Calculated properties

NbOI2 monolayer (NbOI2 structure type), at +2% strain along the metal-oxygen chain axis with the other axis held, relaxed from a polar start by r²SCAN+rVV10 (remark: not checked against measurements) => shortest Nb-O distance (Nb with 6 neighbors) 1.80 Å, longest Nb-O distance (Nb with 6 neighbors) 2.17 Å, shortest Nb-I distance (Nb with 6 neighbors) 2.78 Å, longest Nb-I distance (Nb with 6 neighbors) 2.89 Å
single layer of NbOI2-type NbOCl2, at +4% biaxial strain, uniform polarization reversal at fixed lattice, at the transition state by r²SCAN+rVV10 (remark: not checked against measurements) => shortest Nb-O distance (Nb with 6 neighbors) 1.77 Å, longest Nb-O distance (Nb with 6 neighbors) 2.25 Å, shortest Nb-Cl distance (Nb with 6 neighbors) 2.45 Å, longest Nb-Cl distance (Nb with 6 neighbors) 2.55 Å